Calculated properties

At the SevenNet-l3i5 (machine-learned potential) level, Al₇P₄Sb₂As in P1 shows an average volume per atom of 24 Å^3/atom.

According to r2SCAN meta-GGA, CsRbH₂S₂ in Pm has an average volume per atom of 29 Å^3/atom.

At the HSE06 hybrid DFT level, Pt2SeS in Fmmm (-2.25% uniaxial strain along [100]) shows a longest S bond length in the first coordination shell of 2.357 Å and a ⟨ε_⊥⟩ of 0.481 %.

According to PBE0, MgSn2S2Se in I4/mmm has a median optical transition energy of 4.367 eV.